Computed values

[revTPSS] Ba3IrO6 (C2/m) (remark: doubtful: it includes the strain energy of another functional's geometry): E_f = -2.00 eV/atom
[SevenNet-0 (machine-learned potential)] V3NiIr2 (C2/m) (remark: doubtful: it relaxed to a cell whose proportions differ from the given one's by over 8%): E_f = -0.39 eV/atom
[r²SCAN+SOC] ordered Sc0.4In0.4Ga0.2N (C2/m): E_f = -0.83 eV/atom
[rVV10] Li2OsCl6 (R-3): E_f = -1.26 eV/atom